Compound & Symmetry & Theory & Bulk modulus B$_{0}$ [GPa] \\
\hline
ScZr$_{3}$N$_{4}$ & Cmmm & DFT (r2SCAN) & 251 \\